First-principles data

cubic SiTa (P2_13, cubic) by r2SCAN -> electron-phonon coupling strength λ 0.344, electron mean free path at 300 K 8.543 nm
orthorhombic Mo2Ta (Cmme, orthorhombic) by r2SCAN -> electron-phonon coupling strength λ 0.281, electron mean free path at 300 K 14.87 nm
cubic AgInPtSc (F-43m, cubic) by r2SCAN (remark: doubtful: two programs disagree under PBEsol) -> electron-phonon coupling strength λ 0.508
orthorhombic AuCaLaPd (Amm2, orthorhombic), on the lattice of CaLaPdCu by PBEsol -> electron-phonon coupling strength λ 0.322, electron mean free path at 300 K 7.001 nm